{"compound": "an SnS-type monolayer of GeS", "system": "at -2% biaxial strain, uniform polarization reversal at fixed lattice", "method": "r2SCAN+rVV10", "remark": "not checked against measurements; the gap closes away from the polar form, so it's sensitive to the k-mesh", "switching barrier [meV per 4-atom cell]": 548.40}
{"compound": "H-covered Si(001)-2×1, with its top layer of Ge", "system": "reaction H* + H* → H2(g) (recombinative desorption) with one atom from each of two neighbouring top atoms that aren't dimerised (GeH-H and GeH-H), 2.36 nm² cell", "method": "r2SCAN+rVV10", "H-H distance at the transition state (a bond that the reaction forms) [Å]": 0.78, "Ge-H distance at the transition state (a bond that the reaction breaks, shorter of two) [Å]": 2.15, "Ge-H distance at the transition state (a bond that the reaction breaks, longer of two) [Å]": 2.64, "lower bound on the transition state's imaginary frequency [cm-1]": 477}
{"compound": "Pt", "space_group": "Fm-3m, #225", "system": "free-standing wire, 0.93 nm across and running along [111],, 31 atoms per repeat", "method": "DFT (PBEsol)", "mean change in bond length on relaxing from the ideal cut [%]": -1.7, "largest distance between nuclei across the wire [Å]": 8.0}
{"compound": "surface reaction Ru(CH3C(CH2)CC(CH2)CH3)_ads → Ru_ads + CH3C(CH2)CC(CH2)CH3_ads on Ru(10-11)", "method": "RPBE//rev-vdW-DF2", "remark": "only an estimate, as no saddle converged", "activation barrier from the adsorbed reactant [eV]": 0.51}